At the r²SCAN-L level, the (110) surface of NiCuZnAl [P4mm] (8.2 Å film) shows an E_vac − EF of 4.7 eV.

At the vdW-DF-C09 level, In substituting for Ga (next to 3 As and 1 Sb) in Ga5Al2As3Sb4 [Imm2] (1 in 10) shows a calculated HOMO-LUMO energy gap ΔEHL of 0.018 eV.